Simulation summary

hexagonal Sn2Pd3Y (P63/mmc) | DFT (r2SCAN) | Y 4d PDOS at EF (states/eV/Y atom) 0.89 | Pd 4d PDOS at EF (states/eV/Pd atom) 0.26 | Sn 5s PDOS at EF (states/eV/Sn atom) 0.054 | Sn 5p PDOS at EF (states/eV/Sn atom) 0.47
orthorhombic Pd2BaGe (Pmmn) | DFT (r2SCAN) | Ba 5d PDOS at EF (states/eV/Ba atom) 0.35 | Pd 4d PDOS at EF (states/eV/Pd atom) 0.22 | Ge 4s PDOS at EF (states/eV/Ge atom) 0.038 | Ge 4p PDOS at EF (states/eV/Ge atom) 0.48
orthorhombic GaPd3Sr4 (Pmm2) | DFT (r2SCAN) | Sr 4d PDOS at EF (states/eV/Sr atom) 0.31 | Pd 4d PDOS at EF (states/eV/Pd atom) 0.11 | Ga 4s PDOS at EF (states/eV/Ga atom) 0.025 | Ga 4p PDOS at EF (states/eV/Ga atom) 0.73
Sn6SbTe3S2 (C2/m) | r²SCAN+rVV10 | S 3p PDOS at EF (states/eV/S atom) 0.18
Zr3NiPtAuZn3 (P-6) | DFT (r2SCAN) | Zr 4d PDOS at EF (states/eV/Zr atom) 0.92 | Ni 3d PDOS at EF (states/eV/Ni atom) 0.42 | Pt 5d PDOS at EF (states/eV/Pt atom) 0.14 | Au 5d PDOS at EF (states/eV/Au atom) 0.070 | Zn 3d PDOS at EF (states/eV/Zn atom) 0.009
rhombohedral BiAg8Ca3 (R3m) | DFT (r2SCAN) | Ca 3d PDOS at EF (states/eV/Ca atom) 0.42 | Ag 4d PDOS at EF (states/eV/Ag atom) 0.051 | Bi 6s PDOS at EF (states/eV/Bi atom) 0.040 | Bi 6p PDOS at EF (states/eV/Bi atom) 0.53
tetragonal Ga2Gd3 (I4/mcm) | DFT (r2SCAN) | Gd 5d PDOS at EF (states/eV/Gd atom) 0.50 | Gd 4f PDOS at EF (states/eV/Gd atom) 0.023 | Ga 4s PDOS at EF (states/eV/Ga atom) 0.008 | Ga 4p PDOS at EF (states/eV/Ga atom) 0.32
hexagonal Ga2Au2HfBa (P-6m2) | DFT (r2SCAN) | Ba 5d PDOS at EF (states/eV/Ba atom) 1.05 | Hf 5d PDOS at EF (states/eV/Hf atom) 1.14 | Au 5d PDOS at EF (states/eV/Au atom) 0.048 | Ga 4s PDOS at EF (states/eV/Ga atom) 0.023 | Ga 4p PDOS at EF (states/eV/Ga atom) 0.15
rhombohedral ZnAu2IrSc4 (R-3m) | DFT (r2SCAN) | Sc 3d PDOS at EF (states/eV/Sc atom) 0.73 | Ir 5d PDOS at EF (states/eV/Ir atom) 0.27 | Au 5d PDOS at EF (states/eV/Au atom) 0.12 | Zn 3d PDOS at EF (states/eV/Zn atom) 0.012
monoclinic NiYLa (P21/m) | DFT (r2SCAN) | La 5d PDOS at EF (states/eV/La atom) 0.85 | La 4f PDOS at EF (states/eV/La atom) 0.12 | Y 4d PDOS at EF (states/eV/Y atom) 0.86 | Ni 3d PDOS at EF (states/eV/Ni atom) 0.21
Ba2CaAsO6 (Fm-3m) | DFT (r2SCAN) | Ba 5d PDOS at EF (states/eV/Ba atom) 0.059 | Ca 3d PDOS at EF (states/eV/Ca atom) 0.020 | As 4s PDOS at EF (states/eV/As atom) 0.00 | As 4p PDOS at EF (states/eV/As atom) 0.004 | O 2p PDOS at EF (states/eV/O atom) 0.83
monoclinic Ga4Ag2Ca (C2/m) | DFT (r2SCAN) | Ca 3d PDOS at EF (states/eV/Ca atom) 0.36 | Ag 4d PDOS at EF (states/eV/Ag atom) 0.063 | Ga 4s PDOS at EF (states/eV/Ga atom) 0.073 | Ga 4p PDOS at EF (states/eV/Ga atom) 0.35
NbPd3 (P63/mmc) | DFT (r2SCAN) | Nb 4d PDOS at EF (states/eV/Nb atom) 1.29 | Pd 4d PDOS at EF (states/eV/Pd atom) 0.20
SrNi2Ga5 (Immm) | DFT (r2SCAN) | Sr 4d PDOS at EF (states/eV/Sr atom) 0.20 | Ni 3d PDOS at EF (states/eV/Ni atom) 0.30 | Ga 4s PDOS at EF (states/eV/Ga atom) 0.032 | Ga 4p PDOS at EF (states/eV/Ga atom) 0.20
monoclinic NbAs2 (C2/m) | DFT (r2SCAN) | Nb 4d PDOS at EF (states/eV/Nb atom) 0.12 | As 4s PDOS at EF (states/eV/As atom) 0.003 | As 4p PDOS at EF (states/eV/As atom) 0.036
tetragonal Zn2SrGe2 (I4/mmm) | DFT (r2SCAN) | Sr 4d PDOS at EF (states/eV/Sr atom) 0.26 | Zn 3d PDOS at EF (states/eV/Zn atom) 0.013 | Ge 4s PDOS at EF (states/eV/Ge atom) 0.060 | Ge 4p PDOS at EF (states/eV/Ge atom) 0.46
hexagonal AgPd5Sc3 (P63/mcm) | DFT (r2SCAN) | Sc 3d PDOS at EF (states/eV/Sc atom) 0.65 | Pd 4d PDOS at EF (states/eV/Pd atom) 0.15 | Ag 4d PDOS at EF (states/eV/Ag atom) 0.080
Ba2Sr2Zn3 (R-3m) | DFT (r2SCAN) | Ba 5d PDOS at EF (states/eV/Ba atom) 1.22 | Sr 4d PDOS at EF (states/eV/Sr atom) 0.86 | Zn 3d PDOS at EF (states/eV/Zn atom) 0.006
orthorhombic Bi5Ba (Immm) | r²SCAN+rVV10 | Ba 5d PDOS at EF (states/eV/Ba atom) 0.35 | Bi 6s PDOS at EF (states/eV/Bi atom) 0.048 | Bi 6p PDOS at EF (states/eV/Bi atom) 0.51
monoclinic Al2La3Si4 (C2/m) | DFT (r2SCAN) | La 5d PDOS at EF (states/eV/La atom) 0.63 | La 4f PDOS at EF (states/eV/La atom) 0.13 | Al 3p PDOS at EF (states/eV/Al atom) 0.24 | Si 3p PDOS at EF (states/eV/Si atom) 0.19
orthorhombic Ru6NbHf5 (Immm) | DFT (r2SCAN) | Hf 5d PDOS at EF (states/eV/Hf atom) 0.21 | Nb 4d PDOS at EF (states/eV/Nb atom) 0.61 | Ru 4d PDOS at EF (states/eV/Ru atom) 0.37
RhIrPd (Pmmn) | DFT (r2SCAN) | Rh 4d PDOS at EF (states/eV/Rh atom) 1.80 | Ir 5d PDOS at EF (states/eV/Ir atom) 1.15 | Pd 4d PDOS at EF (states/eV/Pd atom) 1.09
cubic SnCoSb (F-43m) | DFT (r2SCAN) | Co 3d PDOS at EF (states/eV/Co atom) 0.85 | Sn 5s PDOS at EF (states/eV/Sn atom) 0.14 | Sn 5p PDOS at EF (states/eV/Sn atom) 0.16 | Sb 5s PDOS at EF (states/eV/Sb atom) 0.095 | Sb 5p PDOS at EF (states/eV/Sb atom) 0.21
La5Se5S2 (C2/m) | r²SCAN+rVV10 | La 5d PDOS at EF (states/eV/La atom) 0.29 | La 4f PDOS at EF (states/eV/La atom) 0.052 | Se 4p PDOS at EF (states/eV/Se atom) 0.020 | S 3p PDOS at EF (states/eV/S atom) 0.011
monoclinic V2LiSe4 (C2/m) | DFT (r2SCAN) | V 3d PDOS at EF (states/eV/V atom) 1.05 | Se 4p PDOS at EF (states/eV/Se atom) 0.18
cubic Ru3ThC (Pm-3m) | DFT (r2SCAN) | Th 6d PDOS at EF (states/eV/Th atom) 0.062 | Th 5f PDOS at EF (states/eV/Th atom) 0.026 | Ru 4d PDOS at EF (states/eV/Ru atom) 0.55 | C 2p PDOS at EF (states/eV/C atom) 0.026
cubic Ag2ScY (Fm-3m) | DFT (r2SCAN) | Y 4d PDOS at EF (states/eV/Y atom) 0.83 | Sc 3d PDOS at EF (states/eV/Sc atom) 0.97 | Ag 4d PDOS at EF (states/eV/Ag atom) 0.062
monoclinic UCr2Na3Se6 (C2/m) | DFT (r2SCAN) | Cr 3d PDOS at EF (states/eV/Cr atom) 0.16 | U 6d PDOS at EF (states/eV/U atom) 0.025 | U 5f PDOS at EF (states/eV/U atom) 0.35 | Se 4p PDOS at EF (states/eV/Se atom) 0.045
tetragonal ZnZrHf (I4mm) | DFT (r2SCAN) | Hf 5d PDOS at EF (states/eV/Hf atom) 0.80 | Zr 4d PDOS at EF (states/eV/Zr atom) 0.83 | Zn 3d PDOS at EF (states/eV/Zn atom) 0.016
monoclinic Ga3Cu7La2 (P2/m) | DFT (r2SCAN) | La 5d PDOS at EF (states/eV/La atom) 0.79 | La 4f PDOS at EF (states/eV/La atom) 0.092 | Cu 3d PDOS at EF (states/eV/Cu atom) 0.11 | Ga 4s PDOS at EF (states/eV/Ga atom) 0.041 | Ga 4p PDOS at EF (states/eV/Ga atom) 0.49
filled skutterudite Ru4SrP12 | DFT (r2SCAN) | Sr 4d PDOS at EF (states/eV/Sr atom) 0.11 | Ru 4d PDOS at EF (states/eV/Ru atom) 0.39 | P 3p PDOS at EF (states/eV/P atom) 0.14
orthorhombic Au6ScY (Pmm2) | DFT (r2SCAN) | Y 4d PDOS at EF (states/eV/Y atom) 0.54 | Sc 3d PDOS at EF (states/eV/Sc atom) 0.77 | Au 5d PDOS at EF (states/eV/Au atom) 0.059